1. (100) Ca₂CdAsSb surface [Cmc2₁, #36], t_film = 6.6 Å: WC (remark: doubtful: it includes the strain energy of another functional's geometry) surface energy 0.9 J/m2
2. Nb4ZnSi [P4/mcc], (101) surface, 7.8 Å film: PBEsol surface energy 2.6 J/m2
3. SnAs [P63/mmc], (10-10) surface, 3.4 Å film: HISS (remark: doubtful: it includes the strain energy of another functional's geometry) surface energy 0.6 J/m2
4. (110) Zn₂PAt surface [I4̄2d, #122], t_film = 4.2 Å: mBEEF (remark: doubtful: it includes the strain energy of another functional's geometry) surface energy 0.3 J/m2
5. (100) MgAgCu₂ surface [I4̄m2, #119], t_film = 5.8 Å: PBEsol surface energy 1.3 J/m2
6. (001) TaV₂Si₆ surface [C222, #21], t_film = 19.2 Å: r2SCAN+SOC surface energy 2.3 J/m2
7. (101) Pd₃Al surface [I4/mcm, #140], t_film = 6.7 Å: HSE06 (remark: doubtful: it includes the strain energy of another functional's geometry) surface energy 1.4 J/m2
8. Ti2As [Pnma], (001) surface, 12.2 Å film: PBEsol surface energy 2.0 J/m2
9. (110) Rb₂PdF₃Cl surface [Amm2, #38], t_film = 3.5 Å: vdW-DF3-opt1 (remark: doubtful: it includes the strain energy of another functional's geometry) surface energy 0.2 J/m2
10. (100) Co₂PtSi₂ surface [P4/mbm, #127], t_film = 9.9 Å: PBEsol surface energy 2.2 J/m2
11. (112̄0) Hf₂ZrC₂N surface [P3̄m1, #164], t_film = 4.9 Å: r2SCAN surface energy 3.7 J/m2
12. (110) NbAu₄ surface [I4/m, #87], t_film = 13.5 Å: r2SCAN+D3(BJ)+SOC (remark: doubtful: it includes the strain energy of another functional's geometry) surface energy 1.6 J/m2
13. (0001) Ta₄Mo surface [R3̄m, #166], t_film = 14.1 Å: LDA (remark: doubtful: it includes the strain energy of another functional's geometry) surface energy 3.5 J/m2
14. (101) Hf₃Ge₂ surface [P4/mbm, #127], t_film = 9.7 Å: optB88-vdW (remark: doubtful: it includes the strain energy of another functional's geometry) surface energy 2.2 J/m2
15. (110) cobalt ditelluride surface [C2/m, #12], t_film = 10.0 Å: HSE12s (remark: doubtful: it includes the strain energy of another functional's geometry) surface energy 0.7 J/m2
16. (112̄0) Ti₂Cr₂C₃N surface [R3̄m, #166], t_film = 4.4 Å: HISS (remark: doubtful: it includes the strain energy of another functional's geometry) surface energy 3.0 J/m2
17. (112̄0) Ca₂AsI surface [R3̄m, #166], t_film = 6.5 Å: AM05 (remark: doubtful: it includes the strain energy of another functional's geometry) surface energy 0.7 J/m2
18. (110) RuIr₈ surface [I4/mmm, #139], t_film = 17.2 Å: HSE06 (remark: doubtful: it includes the strain energy of another functional's geometry) surface energy 3.3 J/m2
19. (001) NbRh₈ surface [I4/mmm, #139], t_film = 3.8 Å: r2SCAN+rVV10 surface energy 3.0 J/m2
20. (112̄0) Cd₂Hg₃S₂Te₃ surface [R3m, #160], t_film = 4.4 Å: SCAN+rVV10 (remark: doubtful: it includes the strain energy of another functional's geometry) surface energy 0.2 J/m2
21. (101) Ag₄Cu surface [P4/mmm, #123], t_film = 8.4 Å: r2SCAN+rVV10 surface energy 1.4 J/m2
22. (110) Sc₂RuCo surface [Fm3̄m, #225], t_film = 11.0 Å: WC (remark: doubtful: it includes the strain energy of another functional's geometry) surface energy 2.1 J/m2
23. (110) SrLa₂ surface [I4/mmm, #139], t_film = 13.2 Å: AM05 surface energy 0.8 J/m2
24. (001) Au₆Ag₅Ge surface [Immm, #71], t_film = 12.2 Å: PET-OMat-S (machine-learned potential) surface energy 0.9 J/m2
25. (0001) niobium digermanide surface [P6₄22, #181], t_film = 13.5 Å: HSE06 (remark: doubtful: it includes the strain energy of another functional's geometry) surface energy 2.0 J/m2
26. (112̄0) Ni₂CuAl₂ surface [R3m, #160], t_film = 6.7 Å: PET-OMat-S (machine-learned potential) surface energy 1.5 J/m2
27. (101̄0) Ba₂Pt₄InSn surface [P3̄m1, #164], t_film = 12.0 Å: r2SCAN surface energy 1.2 J/m2
28. Au2Ag3 [Immm], (010) surface, 4.1 Å film: MACE-MPA-0 (machine-learned potential) surface energy 0.8 J/m2
29. (100) ZrTi₂SiO₈ surface [Cmmm, #65], t_film = 9.5 Å: r2SCAN surface energy 1.2 J/m2
30. (101) TaRu₃Ge₂ surface [P4/mmm, #123], t_film = 11.4 Å: OFR2 (remark: doubtful: it includes the strain energy of another functional's geometry) surface energy 2.0 J/m2
31. D024 TiPt3 [P63/mmc], (0001) surface, 15.7 Å film: PET-OMat-S (machine-learned potential) surface energy 1.7 J/m2
32. (110) Mg₄CuO₅ surface [I4/mmm, #139], t_film = 4.2 Å: HSE06 (remark: doubtful: it includes the strain energy of another functional's geometry) surface energy 0.8 J/m2